{"compound": "Ba2Pd4As3Bi", "space_group": "C222", "system": "Ag on the Pd site (Ag_Pd) (site 2 of 3), on 1 of 12 sublattice sites", "method": "r2SCAN", "density of states within about 0.4 eV of the Fermi level [states/eV per atom]": 0.493}
{"compound": "WTa2Si2", "space_group": "P4/mbm", "system": "neutral Ta-on-W antisite defect (Ta_W), supercell of 30 atoms", "method": "HSE06", "density of states within about 0.4 eV of the Fermi level [states/eV per atom]": 0.413}
{"compound": "Y2HfP3", "space_group": "P-3m1", "method": "HSE06", "density of states within about 0.4 eV of the Fermi level [states/eV per atom]": 0.204}
{"compound": "AlCoSi", "space_group": "F-43m", "system": "Ga on the Co site (Ga_Co), on 1 of 8 sublattice sites", "method": "HSE06", "density of states within about 0.4 eV of the Fermi level [states/eV per atom]": 0.394}
{"compound": "delafossite PdCoO2", "space_group": "R-3m", "system": "Hf substituting for Co, 1 in 7", "method": "PBEsol", "density of states within about 0.4 eV of the Fermi level [states/eV per atom]": 0.365}
{"compound": "Ni7HfAs2", "space_group": "I4/mmm", "method": "HSE06", "density of states within about 0.4 eV of the Fermi level [states/eV per atom]": 0.333}
{"compound": "CuIn", "space_group": "I4/m", "method": "PBEsol", "density of states within about 0.4 eV of the Fermi level [states/eV per atom]": 0.371}
{"compound": "W3NbS7Se", "space_group": "P3m1", "method": "rev-vdW-DF2", "density of states within about 0.4 eV of the Fermi level [states/eV per atom]": 0.218}